Simulation summary

Calculations on tetragonal Nb5Mn [P4/mmm] (under uniaxial strain of +1% in the [100] direction) with MS-B86bl yield a DOS within ~0.2 eV of EF of 0.955 states/eV per atom. With TM, we obtain for tetragonal Ti2CoPt2CuAl2 [P-4m2] (+4.5% [001]/[100] shear strain) (remark: not the ground state) a DOS within ~0.2 eV of EF of 0.332 states/eV per atom, a spin polarization near EF of 18.09 % and a largest atomic spin magnetic moment of 1.554 μ_B. Calculations on PdAl [P213] with GGA-PBEsol yield a DOS within ~0.2 eV of EF of 0.266 states/eV per atom, an arithmetic mean of the Voigt and Reuss shear moduli of 71.64 GPa, a Young's modulus E in the Hill approximation of 187.9 GPa, a c11 of 269.5 GPa, a c12 of 115.0 GPa and a c44 of 68.13 GPa. With HLE17, we obtain for PbSnBi2 [Fm-3m] a DOS within ~0.2 eV of EF of 0.727 states/eV per atom and a mean magnitude of the group velocity on the Fermi surface of 9.192 10⁵ m/s. Calculations on monoclinic NbW2Mo4 [C2/m] (pressure: 12 GPa) with LDA yield a DOS within ~0.2 eV of EF of 0.491 states/eV per atom. Calculations on MoIr3 [P63/mmc] (+3% uniaxial strain along [1-100]) with rVV10 yield a DOS within ~0.2 eV of EF of 0.636 states/eV per atom. Calculations on orthorhombic CoFe [Cmme] (+2.25% [010]/[100] shear strain) with GGA-PBEsol yield a DOS within ~0.2 eV of EF of 1.135 states/eV per atom, a mean magnitude of the group velocity on the Fermi surface of 2.709 10⁵ m/s, a spin polarization near EF of -58.25 %, a largest atomic spin magnetic moment of 2.413 μ_B, an energy relative to the unstrained structure of 2.448 meV per atom and a shearing stress (τ) of 3.145 GPa. Experiment gives unstrained Fe0.5Co0.5 (B2, Pm-3m) an ordered moment of 3 μB (for Fe, ordered alloy, approximate value, polarised neutron diffraction). Calculations on Mg3LaHf2 [P4/mmm] with revTPSS (remark: doubtful) yield a DOS within ~0.2 eV of EF of 1.032 states/eV per atom. Calculations on NiAs-type niobium monosulfide (pressure: 5 GPa) with LDA (VWN) yield a DOS within ~0.2 eV of EF of 0.666 states/eV per atom and a mean magnitude of the group velocity on the Fermi surface of 5.174 10⁵ m/s. Calculations on Mg2Sc6O [Fm-3m] (at 1.5 GPa) with WC yield a DOS within ~0.2 eV of EF of 1.083 states/eV per atom. Calculations on rocksalt mercury selenide [Fm-3m] (relaxed from the rocksalt structure) with HSE yield a DOS within ~0.2 eV of EF of 0.432 states/eV per atom and a mean magnitude of the group velocity on the Fermi surface of 6.148 10⁵ m/s. With LDA, we obtain for monoclinic Mn2Pd3Ni [C2/m] a DOS within ~0.2 eV of EF of 0.780 states/eV per atom, a spin polarization near EF of -11.23 % and a largest atomic spin magnetic moment of 3.627 μ_B. With r2SCAN+rVV10, we obtain for tetragonal Pd4InSn2Sb [I4/mmm] (remark: doubtful) a DOS within ~0.2 eV of EF of 0.544 states/eV per atom. Calculations on hexagonal Zr4PbC2Se [P-6m2] with LDA yield a DOS within ~0.2 eV of EF of 0.362 states/eV per atom. Calculations on AlGaB4 [Immm] with LDA (VWN) yield a DOS within ~0.2 eV of EF of 0.135 states/eV per atom. Calculations on SnGe3 [I-42d] with TM yield a DOS within ~0.2 eV of EF of 0.014 states/eV per atom. Calculations on orthorhombic Pt2B [Pnnm] with LDA yield a DOS within ~0.2 eV of EF of 0.251 states/eV per atom. With GGA-PBEsol, we obtain for rhombohedral Ti5CN4 [R-3m] a DOS within ~0.2 eV of EF of 0.380 states/eV per atom. Calculations on tetragonal RhPt8 [I4/mmm] (under uniaxial strain of +0.75% in the [001] direction) with GGA-PBEsol yield a DOS within ~0.2 eV of EF of 1.843 states/eV per atom, an energy relative to the unstrained structure of 0.509 meV per atom and a stress along the uniaxial loading direction (positive for tension) of 1.341 GPa. Calculations on MnFe3Ga4 [R3] with GGA-PBEsol yield a DOS within ~0.2 eV of EF of 0.837 states/eV per atom, a spin polarization near EF of -24.82 % and a largest atomic spin magnetic moment of 2.474 μ_B. With HLE17, we obtain for hexagonal ordered La3In0.5Ga0.5 [P-6m2] (pressure: 2 GPa) a DOS within ~0.2 eV of EF of 2.065 states/eV per atom. With HSEsol, we obtain for MnP-type molybdenum monoarsenide (under uniaxial strain of -0.75% in the [010] direction) a DOS within ~0.2 eV of EF of 0.333 states/eV per atom, an energy relative to the unstrained structure of 0.684 meV per atom and a stress along the uniaxial loading direction (positive for tension) of -1.719 GPa. Calculations on Mg3La4Sn [R-3m] (on the lattice of Mg3Y4Sn) with GGA-PBEsol yield a DOS within ~0.2 eV of EF of 0.809 states/eV per atom. Calculations on monoclinic Zr2CoNiSi2 [C2/m] with r²SCAN yield a DOS within ~0.2 eV of EF of 0.534 states/eV per atom. Calculations on trigonal MgCu2F6 [P-31m] with vdW-DF-cx yield a DOS within ~0.2 eV of EF of 0.986 states/eV per atom, a spin polarization near EF of -100 % and a largest atomic spin magnetic moment of 0.736 μ_B. With GAM, we obtain for tetragonal PtNi8 [I4/mmm] a DOS within ~0.2 eV of EF of 1.730 states/eV per atom, a spin polarization near EF of -82.71 % and a largest atomic spin magnetic moment of 0.725 μ_B. With LDA, we obtain for orthorhombic LaYAl2 [Amm2] a DOS within ~0.2 eV of EF of 1.066 states/eV per atom and a mean magnitude of the group velocity on the Fermi surface of 2.729 10⁵ m/s. With LDA, we obtain for CoNiIn6 [P4/mmm] a DOS within ~0.2 eV of EF of 0.584 states/eV per atom, a spin polarization near EF of -0.96 % and a largest atomic spin magnetic moment of 0.442 μ_B. With GGA-PBEsol, we obtain for WMn2Ge [P4/mmm] a DOS within ~0.2 eV of EF of 0.445 states/eV per atom, a mean magnitude of the group velocity on the Fermi surface of 3.442 10⁵ m/s, an arithmetic mean of the Voigt and Reuss shear moduli of 106.5 GPa, a Young's modulus E in the Hill approximation of 282.2 GPa, a c11 of 418.5 GPa and a c12 of 198.3 GPa. Calculations on tetragonal Co4Pt3 [I4/mmm] with GGA-PBEsol yield a DOS within ~0.2 eV of EF of 0.974 states/eV per atom, a spin polarization near EF of -51.98 % and a largest atomic spin magnetic moment of 1.843 μ_B. Calculations on HgGe2SnTe4 [Cmmm] with HSE yield a DOS within ~0.2 eV of EF of 0.209 states/eV per atom. Calculations on tetragonal ordered IrGa0.2Al0.8 [P4/mmm] with rSCAN yield a DOS within ~0.2 eV of EF of 0.294 states/eV per atom.